Simulation summary

| formula | system | theory | remark | proportion of sites with equilibrium charge state +2 [%] | proportion of sites with equilibrium charge state 0 [%] |
|---|---|---|---|---|---|
| oxygen vacancy in amorphous In–Ga–Zn–O (In:Ga:Zn = 1:2:1) | Fermi level at the conduction band minimum (CBM), statistics over 32 possible electron trap sites | r2SCAN | a learned potential made the glass; not checked against measurements | 59 | 41 |